Calculated properties

Calculations on the Li–H complex (Li_Mg–H_i) in MgO (charge 0) with r2SCAN meta-GGA (remark: such values missed their lab check, which had only other elements; the frozen core may make Mg's shifts 10 to 20% too large) yield a magnesium 2p initial-state chemical shift in binding energy, referenced to the perfect lattice and averaged over the 2 atoms in the lower-valued of 2 distinct sets lying 2.7 Å from the centre of the defect of 0.20 eV, an initial-state chemical shift of the magnesium 2p binding energy, referenced to the perfect lattice, for the atom with the higher value of 2 distinct kinds lying 2.7 Å from the centre of the defect of 0.28 eV, an initial-state Mg 2p core-level binding energy shift relative to the pristine crystal for an atom 2.8 Å from the defect center of 0.20 eV, an initial-state E_B(defective) − E_B(pristine) for Mg 2p, averaged over 2 atoms 3.3 Å from the defect center of -0.06 eV, an initial-state Mg 2p core-level binding energy shift relative to the pristine crystal for an atom 3.4 Å from the defect center of -0.07 eV and an initial-state Mg 2p core-level binding energy shift relative to the pristine crystal for an atom 3.8 Å from the defect center of 0.32 eV.